- α-cristobalite SiO2(101) with a single-silanol density of 4.9 nm⁻², band of the antisymmetric Al-O stretch of OH bonded to Al (mixed with the bend of OH bonded to Si; one mode per cell) at the reacting site before the step Al-O-H* + Hf(NMe2)4 → Al-O-Hf(NMe2)3* + HNMe2 (earlier: AlMe3 monomer binds at O-H and loses Me as CH4, then H2O replaces the grafted group's Me with OH, releasing CH4 (twice)), computational cell 1.6 nm² in area: rev-vdW-DF2 mean length of the stretching bonds 1.735 Å
- (0001)-oriented α-Al2O3 with a bare surface, band of the symmetric C-H stretch of CH3 bonded to Si (2 modes per cell) at the reacting site after the step SiMe2(NMe2)2 → SiMe2(NMe2)* + NMe2*, computational cell 1.4 nm² in area: r²SCAN+rVV10 (remark: other bonds also changed, which the equation doesn't show; the product may have lower forms) mean length of the stretching bonds 1.095 Å, Cartesian force constant between the bond's two atoms (along the bond) 29.9 eV/Å²
- otherwise hydrogen-terminated Si(110) surface, band of the antisymmetric C-H stretch of CH3 bonded to Si (2 modes per cell) at the reacting site after the step SiH3CH3(g) → SiH3* + CH3* (at two bonded surface atoms (bare Si and bare Si)), computational cell 1.3 nm² in area: rev-vdW-DF2 (remark: the product may have lower forms) mean length of the stretching bonds 1.102 Å
- (OH + H)/AlN(10-10) at full coverage (one OH atop each surface Al, one H atop each surface N), band of the Al-O stretch of O bonded to Al and Hf (mixed with the Hf-O stretch of O bonded to Al and Hf; one mode per cell) at the reacting site after the step O-H* + HfCl4 → O-HfCl3* + HCl, computational cell 0.9 nm² in area: r²SCAN+rVV10 (remark: the product may have lower forms) mean length of the stretching bonds 1.729 Å, Cartesian force constant between the bond's two atoms (along the bond) 17.7 eV/Å², share of the named motion in the band 55 %
- adsorbate-free Rh(111), band of the W-Cl stretch of Cl bonded to Rh and W (mixed with the Rh-Cl stretch of Cl bonded to Rh and W; one mode per cell) at the reacting site after the step WCl5 → WCl4* + Cl*, computational cell 1.0 nm² in area: DFT-PBEsol (remark: the product may have lower forms) mean length of the stretching bonds 2.377 Å
- bare (0001) surface of β-Si3N4, band of the antisymmetric Si-N stretch of N bonded to three Si (mixed with the skeletal bend at Si bonded to four N; the lower in wavenumber of 2 such; one mode per cell) at the reacting site after the step SiMe3(NMe2) → SiMe3* + NMe2*, computational cell 1.5 nm² in area: DFT-PBEsol (remark: the product may have lower forms) mean length of the stretching bonds 1.775 Å
- amorphous InGaZnO4 surface model (OH coverage = 6.9 nm⁻²), band of the Al-O stretch of O bonded to Al and two Zn (mixed with the skeletal bend at Zn bonded to four O; one mode per cell) at the reacting site before the step O-H* + O-AlCl2* → (O)2AlCl* + HCl (earlier: AlCl3 monomer binds at O-H and loses Cl as HCl), computational cell 1.2 nm² in area: DFT-PBEsol (remark: one small patch, and a learned potential made the glass; other bonds also changed, which the equation doesn't show) mean length of the stretching bonds 1.738 Å
- H/Ge(100)-(2×1) at 1 ML coverage (one H on each dimerized Ge), band of the symmetric Hf-N stretch of N bonded to two C and Hf (mixed with the rock of CH3 bonded to N; symmetric N-C stretch of CH3 bonded to N; one mode per cell) at the reacting site after the step Ge-H* + Hf(NMe2)4 → Ge-Hf(NMe2)3* + HNMe2, computational cell 1.3 nm² in area: rev-vdW-DF2 (remark: the product may have lower forms) mean length of the stretching bonds 2.014 Å
- bare La2O3(0001) in its hexagonal phase, band of the Mo-Cl stretch of Cl bonded to Mo (mixed with the La-O stretch of O bonded to La and Mo; one mode per cell) at the reacting site after the step MoO2Cl2 → MoO2Cl* + Cl*, computational cell 1.2 nm² in area: r²SCAN+rVV10 (remark: the product may have lower forms) mean length of the stretching bonds 2.288 Å, Cartesian force constant between the bond's two atoms (along the bond) 12.1 eV/Å², share of the named motion in the band 78 %
- bare (110) facet of GaAs, band of the antisymmetric C-H stretch of CH3 bonded to N (the lower in wavenumber of 2 such; 2 modes per cell) at the reacting site after the step SiMe3(NMe2) → SiMe3* + NMe2*, computational cell 1.4 nm² in area: r²SCAN+rVV10 (remark: the product may have lower forms) mean length of the stretching bonds 1.102 Å, Cartesian force constant between the bond's two atoms (along the bond) 27.0 eV/Å²
- bare Mo(110), band of the Mo-C stretch of C bonded to three Mo, O and W (mixed with the skeletal bend at C bonded to O and W; skeletal bend at W bonded to five C and four Mo; the higher in wavenumber of 2 such; one mode per cell) at the reacting site after the step W(CO)6 → W(CO)5* + CO*, 1.1 nm² cell: r²SCAN+rVV10 (remark: the product may have lower forms) mean length of the stretching bonds 2.195 Å, Cartesian force constant between the bond's two atoms (along the bond) 5.2 eV/Å², share of the named motion in the band 28 %
- bare (110) facet of InP, band of the In-Cl stretch of Cl bonded to In (one mode per cell) at the reacting site after the step MoO2Cl2 → MoO2Cl* + Cl*, computational cell 1.5 nm² in area: r²SCAN+rVV10 (remark: the product may have lower forms) mean length of the stretching bonds 2.377 Å, Cartesian force constant between the bond's two atoms (along the bond) 9.6 eV/Å²
- hydroxylated monoclinic ZrO2(-111) (bridging OH density 4.5 nm⁻²), band of the Hf-O stretch of O bonded to Hf and two Zr (one mode per cell) at the reacting site after the step O-H* + HfCl4 → O-HfCl3* + HCl, computational cell 1.3 nm² in area: rev-vdW-DF2 (remark: the product may have lower forms) mean length of the stretching bonds 2.019 Å
- adsorbate-free Ir(111), band of the W-Cl stretch of Cl bonded to W (one mode per cell) at the reacting site after the step WCl5 → WCl4* + Cl*, computational cell 1.0 nm² in area: r²SCAN+rVV10 (remark: the product may have lower forms) mean length of the stretching bonds 2.284 Å, Cartesian force constant between the bond's two atoms (along the bond) 12.9 eV/Å²
- bare Al(111), band of the Al-C stretch of C bonded to Al and O (one mode per cell) at the reacting site after the step Ru(dmbd)(CO)3 → Ru(dmbd)(CO)2* + CO* (dmbd = 2,3-dimethylbutadiene), 1.1 nm² cell: r²SCAN+rVV10 (remark: the product may have lower forms) mean length of the stretching bonds 1.994 Å, Cartesian force constant between the bond's two atoms (along the bond) 5.4 eV/Å²
- Si0.5Ge0.5(100), dimers OH-terminated on Si and H-terminated on Ge, alternating sides along the row, band of the antisymmetric C-H stretch of CH3 bonded to N (the lower in wavenumber of 2 such; 8 modes per cell) at the reacting site after the step O-H* + Hf(NMe2)4 → O-Hf(NMe2)3* + HNMe2, computational cell 1.2 nm² in area: rev-vdW-DF2 (remark: one random arrangement of the alloy; the product may have lower forms) mean length of the stretching bonds 1.110 Å